First-principles data

Crystal, System, Theory, Energy relative to the R3m phase [meV/atom]
4H-SiC, "initially P63mc, polymorph 2", DFT-r2SCAN, -0.17